First-principles data

intermediate minimum along the reaction coordinate for Ga–O scission by HCl in the water-solvated Ga2O3 model cluster Ga(OH)F(H2O)-OGa(OH)2(H2O), 3 further explicit waters, etchant at 1 mol/L, its parts already together, a path on which the metal first binds the new group; at this point: with the bond whole and a new group other than water on the metal by ωB97M-V/SMD//B3LYP-D4 → Ga-O Wiberg bond order (bond to the leaving group) 0.41, Ga-Cl Wiberg bond order (new bond) 0.66